{"compound": "YMn₂Cd", "space_group": "#160", "method": "DFT (PBEsol)", "remark": "doubtful", "lowest optical phonon at the zone centre (negative if imaginary) [cm⁻¹]": 119.0}
{"compound": "SrCaPtCu", "space_group": "#216", "system": "in the unit cell of SrCaPtAu", "method": "HSE06 hybrid DFT", "lowest optical phonon at the zone centre (negative if imaginary) [cm⁻¹]": 49.55}